formula & space group & functional & V/N [Å³ per atom] \\
\hline
CuBe3Al2 & P63/mmc & r2SCAN meta-GGA & 10.8 \\
CuBe6 & R-3 & r2SCAN meta-GGA & 8.4 \\